Simulation summary

BAl4AsSb4 in #160 by PET-OMAD-S (machine-learned potential) → E_form 0.13 eV per atom
GaAl3N2As2 in #35 by PBEsol (remark: without LO-TO splitting) → ω_max(Γ) 552 cm⁻¹
PdNiGe in P4/nmm by r2SCAN → lattice constant a 3.610 angstrom, unit cell dimension c 6.214 angstrom, mass per unit volume 9.752 g/cc, mean nearest-neighbour distance 2.391 angstrom, shortest Ni–neighbor distance in the first coordination shell 2.357 angstrom, distance from nickel to the furthest atom in its first coordination sphere 2.552 angstrom; vs measured: a = 3.595, c = 6.272 Å (PbFCl type, X-ray diffraction), density = 9.74 g/cm³ (PbFCl type, X-ray density, X-ray diffraction)
Hf3WC4 in Pm-3m by GAM → E_form -0.05 eV per atom
TiNBr in R-3m by r²SCAN+D3(BJ) → mass per unit volume 4.888 g/cc, mean nearest-neighbour distance 2.248 angstrom, lattice constant a 3.428 angstrom, unit cell dimension c 28.39 angstrom, ⟨d⟩ from the Ti site to its 4 NNs 2.011 angstrom
BaRh2GaAs in I4mm, +1% biaxial strain in the (100) plane by r2SCAN (remark: without LO-TO splitting) → ω_max(Γ) 261 cm⁻¹
KCuGaBO4 in I-4 by HSE06 (remark: doubtful) → directionally averaged hole effective mass (harmonic mean) 3.771 m_0
CaSc2ZrO6 in R3, at 7.5 GPa by HSE06+BSE → exciton binding energy (lowest direct state) 0.891 eV, EX (lowest bright state) 5.472 eV, n(589 nm) with excitonic effects 2.143
MgSr2Al7 in #115, at the lattice parameters of MgLa2Al7 by PBEsol → phonon-limited in-plane resistivity ρab at 300 K 13.92 μΩ·cm, phonon-limited resistivity along the c axis at 300 K 48.02 μΩ·cm, electron-phonon coupling constant λ 0.240, electron mean free path (EMFP) at 300 K 14.79 nm
NaInTe2 in #5 by PET-MAD-S 1.6 (machine-learned potential) → bulk modulus B0 22 GPa
MgZn2S3 in #36 by HISS+SOC → computed Eg^dir 4.247 eV
CsRbCaH4 in #107 by PBEsol → C13 7.77 GPa, C33 33.79 GPa, C44 8.89 GPa, Poisson's ratio (Voigt–Reuss–Hill average) 0.224, polycrystalline P-wave velocity 3.440 km s⁻¹, S-wave velocity of the polycrystalline material 2.052 km s⁻¹
IrCu3 in P-6m2 by HSE06 → N(E) within ~0.2 eV of EF 0.418 states/eV per atom
KLiGeCl6 in #216 by LDA+SOC → conduction-band effective mass 0.36 m_0
Ga6NP4As in #156 by r2SCAN → computed band gap 0.00 eV
YSc5AlN7 in #160, -1% axial strain in the [1-100] direction by r2SCAN → avg. transverse strain εT 0.220 %